Computed values

compound  symmetry  system  method  remark  result
CaPdCuGa  R3m, #160  neutral antisite Ca on the Pd sublattice, calculated in a cell of 32 atoms  DFT (r2SCAN)  -  density of states within about 0.4 eV of the Fermi level 0.433 states/eV per atom
Mg2TiO4  P4122  Ga substituting for Ti, 1 in 4  DD-r2SCANH  doubtful: the run may have ended in a false, metastable or unconverged electronic or spin state  calculated widest gap near the Fermi level 3.897 eV; calculated gap between filled and empty levels 0.000 eV; largest spin moment on one atom 0.300 μB